Simulation summary

formula  symmetry  system  method  remark  result
Cu10Hg3Zn2Sn5S20  C2  -  HSE06  -  theoretical band gap with SOC 0.86 eV
NbRh3Al2  P4/mmm  -  r2SCAN  -  density ρ 9.00 g/cm^3; formation energy ΔE_cp relative to the most competing phases -6 meV atom⁻¹; atomisation energy per atom 5.95 eV/atom; DOS at E_F 0.31 per eV per atom
TaRu4Ga3  I4/mmm  -  r2SCAN+rVV10  -  compression modulus 251 GPa
AgZn2GaO4  Pmn21  -  r2SCAN  -  compression modulus 135 GPa
Ba₇MgMn₄Fe₄O₂₄  Cm  -  r2SCAN  -  mean atomic volume 12.4 Å³/atom
TiNiIr₂  P4/mmm  neutral vacancy on the Ni sublattice (V_Ni), under nickel-rich conditions  r2SCAN  -  E_f 2.75 eV
Li₄NCl  R3̄m  -  r2SCAN  -  density ρ 1.71 g/cm^3; formation energy ΔE_cp relative to the most competing phases -7 meV atom⁻¹; atomisation energy per atom 3.07 eV/atom
Sc₆SiS₅  C2/m  (101̄)-oriented surface  r2SCAN  on (10−1), N next to Sc, H to Sc and Si  r²SCAN barrier height ΔE‡ for dissociating adsorbed NH₃ 1.12 eV; dissociative adsorption barrier of gas-phase NH₃ (r2SCAN) 0.20 eV; final-state energy for NH₃ dissociation onto adjacent sites (r2SCAN) -0.37 eV; energy of the NH₃ dissociation transition state with the r2SCAN functional 0.199 eV
HfGa₈C₇  R3̄m  -  HSE06  -  theoretical direct band gap 1.92 eV; theoretical band gap with SOC 0.55 eV; density ρ 6.93 g/cm^3; formation energy ΔE_cp relative to the most competing phases 419 meV atom⁻¹
Li₂MgAl₅  I4/mmm  -  r2SCAN  -  net magnetization 0.00 μB/atom
Pb₇CdSn₈Te₁₆  Cm  -  HSEsol  -  mean atomic volume 31.8 Å³/atom
NbCuGa₂  P4/mmm  -  r2SCAN+rVV10  -  formation energy per atom -0.33 eV/atom
Mg₂Si₂As₃P  C2  -  r2SCAN  -  formation energy per atom -0.45 eV/atom
MgS (magnesium monosulfide)  F4̄3m  (110)-oriented surface  HSE06, as a correction to r2SCAN+rVV10  -  ionization energy (HSE06) 7.22 eV; HSE06 electron affinity of the most stable surface 2.65 eV
YInO3  P63cm  -  HSE06  -  net magnetization 0.00 μB/atom
Ti₃N₂  P3̄m1  -  r2SCAN  the magnetic order is undecided  net magnetization 0.11 μB/atom